HfZrO4 in P21, Bi on Zr's site, an ordered alloy by r²SCAN with HSE06 band edges (remark: such peaks were too low in GaN; this method missed its lab check on levels) -> PL peak position for radiative electron capture by the +1 charge state 2.79 eV